First-principles data

Q: What does transition-state theory on ωB97M-V//r2SCAN+rVV10 give for the reaction N-H* + MnCp2 → N-Mn(C5H5)* + CpH (first ligand exchange) on β-Si3N4(0001) surface with 6.0 NH2/nm² and 6.0 NH/nm² (in-plane supercell area 1.50 nm²) (remark: r2SCAN+rVV10 missed its lab check on barriers)?
A: The log10 of the surface reaction rate constant in s⁻¹, starting from the adsorbed state, at 100 °C is -5.2, the log10 of the surface reaction rate constant in s⁻¹, starting from the adsorbed state, at 200 °C is -1.4, the log10 of the surface reaction rate constant in s⁻¹, starting from the adsorbed state, at 300 °C is 1.1 and the log10 of the surface reaction rate constant in s⁻¹, starting from the adsorbed state, at 400 °C is 2.8.

Task: estimate the CCSD(T)//ωB97X-D3(BJ) result for the gas-phase dissociative ionization e⁻ + AuCl(PF3) → AuCl⁺ + PF3 + 2 e⁻ (remark: not checked against measurements).
Answer: thermodynamic threshold (T = 0 K) 12.76 eV

Task: estimate the LAK ΔSCF on r2SCAN geometries result for a Ga atom (with a share of the trapped electrons; neighbours O at 1.96, 2.01, 2.02 and 2.11 Å; nearest metal Ga at 2.45 Å; 3.15 Å from the defect) at interstitial H (charge -1; as a hydroxyl; nearest metals Ga at 2.3 Å, Ga at 2.8 Å, Ga at 2.8 Å, Ga at 2.8 Å and Ga at 3.2 Å) in amorphous In-Ga mixed oxide with a molar In-to-Ga ratio of 1:5 (remark: not checked against measurements; a learned potential made the glass; the structure isn't a minimum in HSE06; metals trap two of the electrons, and in HSE06 such forms are almost never as stable as charge +1; without the cell's charged background, about 0.2 eV higher per unit of positive charge).
Answer: Ga 2p chemical shift in binding energy, referenced to the average of all Ga sites in the defect-free film -0.60 eV

Q: What does r2SCAN+rVV10 give for wurtzite GaN co-doped with Zn (8.33% of cation sites) and Zr (8.33% of cation sites) ((0001) film, -2% epitaxial strain, one Ga40Zn4Zr4N48 SQS supercell)?
A: The mean bond length around Ga is 1.931 Å and the mean bond length around Zr is 2.043 Å.

Task: estimate the LAK on r2SCAN geometries result for an O atom (neighbours Ga at 1.87 Å (which has 4 O), Ga at 1.92 Å (4 O), Ga at 1.93 Å (3 O); 2.7 Å from the defect) at an O vacancy holding one H (charge 0; as H on metal; the missing O was bonded to 1 In and 2 Ga; nearest metals Ga at 1.7 Å, In at 2.2 Å, Ga at 2.9 Å, Ga at 3.2 Å and Ga at 3.6 Å) in amorphous phase of In-Ga-Zn-O with 1:4:1 cation stoichiometry (remark: a learned potential made the glass; it may ionize in a larger cell; this form is never the stable one in HSE06).
Answer: s-orbital spin population in the atom's PAW sphere 0.016 electrons and p contribution to the atom's net spin in its projector augmented-wave (PAW) sphere 0.076 electrons

Task: estimate the optB88-vdW//rev-vdW-DF2 result for CH3F* → CH3* + F* on Pt(111) (remark: the same calculation in rev-vdW-DF2 missed its lab check).
Answer: transition-state energy relative to the adsorbed reactant 1.75 eV and Ea,app (from the gas-phase reactant) 1.47 eV

Task: estimate the DD-PBE0 on HSE06 geometries result for the F-C pair (F_O–C_O) in o-HfO2 [Pca21, no. 29] (charge +2, spin 1/2, on the O site with 3 Hf at a mean 2.10 Å and the O site with 3 Hf at a mean 2.10 Å, about C1 symmetry, nucleus: Hf with 6 O at 2.04 to 2.26 Å and 1 C at 2.47 Å, 2.47 Å from the atom with the most spin) (remark: the electron may be partly the host's own).
Answer: Voronoi atomic spin population ρ 0.068 electrons

Task: estimate the HISS result for substitutional N on an O site near the amorphous Al2O3/amorphous InGaZn4O7 interface (2.3 Å into the amorphous Al2O3 from interface 1, at a site bonded to 4 Al, Fermi level at the VBM of amorphous InGaZn4O7, against N2 molecules and O2 molecules) (remark: one site in one model; includes a wider rearrangement of the stack; not converged with the cell's size; its depth differs with its charge; not checked against measurements).
Answer: defect formation energy in charge state +2 1.28 eV

Task: estimate the r2SCAN result for F_i migration in tantalum boride (TaB2) [P6/mmm, no. 191] (rate-limiting transition state for 3D diffusion, F adjacent to 2 B) (remark: the real crystal is probably full of vacancies, unlike this ideal one).
Answer: ħω of F (softer of two modes perpendicular to the path, fixed host) 46 meV and upper local-mode energy ħω_⊥ of fluorine transverse to the path (frozen host) 83 meV

Task: estimate the PBEsol with a finer k-mesh on r2SCAN+rVV10 geometries result for a parallel-plate capacitor of wurtzite-type AlN(0001) with both Pt(111) plates grounded (8 cation planes thick, fcc Pt strained to fit the film, abrupt single-domain model, with 2/3 N added for each outermost cation at its top interface, at the top electrode) (remark: the same calculation in r2SCAN+rVV10 missed its lab check; an electrode reconstructed; includes any change in the interface's bonding).
Answer: change in electron Schottky barrier height on polarization reversal (P away from minus toward the electrode) 0.52 eV

Q: What does rev-vdW-DF2//r2SCAN+rVV10 give for the reaction HI(g) → I(surface) + 1/2 H2(g) on InP(110) + 2.7 I/nm² (adsorbed on the bare surface) (1.47 nm² slab cell) (remark: r2SCAN+rVV10 missed its lab check on metals; a rebuilt layer, which a real surface needn't reach)?
A: The mean reaction energy between zero coverage and this coverage is -1.31 eV.

Task: estimate the DD-PBE0 result for substitutional F at the O site in amorphous Ga2O3 (remark: a learned potential made the glass; not checked against measurements).
Answer: standard deviation over sites of the Fermi level, counted upwards from the conduction band minimum, at which the ion takes two electrons and parts into a neutral O vacancy and a distant ion (charge +1) 0.21 eV